Simulation summary

delta-In₃Cu₇; r2SCAN; states at the Fermi level 0.23 per eV per atom
CeCs₂Se₂I₂ (I4/mmm, tetragonal); r²SCAN+rVV10; formation energy -1.74 eV/atom
AgAu5 (P-62m); r2SCAN; calculated band gap 0.00 eV
Cu₅Sr₂F₁₄ (C2/c, monoclinic); r2SCAN; magnetic moment 0.00 μB/atom